{"formula": "low-density a-InGaZnO4 (ρ = 5.53 g/cm³)", "case": "In atom (neighbours O at 2.13, 2.14, 2.18, 2.23, 2.24 and 2.26 Å; nearest metal Ga at 3.04 Å; 4.94 Å from the defect) at an O vacancy (charge +1; the missing O was bonded to 2 In and 1 Ga; nearest metals Ga at 1.8 Å, In at 2.4 Å, In at 3.0 Å, Zn at 3.1 Å and In at 3.4 Å)", "xc": "LAK on r2SCAN geometries", "remark": "not checked against measurements; a learned potential made the glass; it may ionize in a larger cell; the isotropic part lacks core polarization; this form is never the stable one in HSE06", "isotropic hyperfine constant A_iso of ¹¹⁵In [MHz]": 120, "¹¹⁵In HFCC (smallest-magnitude principal component) [MHz]": 116, "A_mid(¹¹⁵In) (hyperfine principal value of intermediate magnitude) [MHz]": 117, "¹¹⁵In A-tensor principal value (largest by absolute value) [MHz]": 127}
{"formula": "amorphous InGaZnO_x (In/Ga/Zn molar ratio 5/1/6)", "case": "In atom (neighbours O at 2.02, 2.12, 2.14 and 2.39 Å; nearest metal Zn at 2.93 Å; 1.66 Å from the defect) with the most spin in its sphere at an O vacancy (charge +1; the missing O was bonded to 2 In and 2 Zn; nearest metals In at 1.7 Å, In at 2.1 Å, Zn at 2.4 Å, Zn at 2.7 Å and Zn at 2.9 Å)", "xc": "DFT-r2SCAN", "remark": "not checked against measurements; a learned potential made the glass; it may ionize in a larger cell; this method's Ga and In couplings were 30 to 70% too small in two measured radicals; the isotropic part lacks core polarization; this form is never the stable one in HSE06", "isotropic hyperfine constant A_iso of ¹¹⁵In [MHz]": 3127, "¹¹⁵In HFCC (smallest-magnitude principal component) [MHz]": 3051, "A_mid(¹¹⁵In) (hyperfine principal value of intermediate magnitude) [MHz]": 3054, "¹¹⁵In A-tensor principal value (largest by absolute value) [MHz]": 3276}